We ran DD-RSH-CAM on Sn_Se in 2H-MoSe2 in P63/mmc, no. 194 and found that its Sn–Mo nearest-neighbour bond length for charge 0 is 2.90 angstrom, its displacement of Sn from the lattice site in charge state 0 is 0.51 angstrom, its Sn–Mo nearest-neighbour bond length for charge -1 is 2.84 angstrom and its displacement of Sn from the lattice site in charge state -1 is 0.44 angstrom.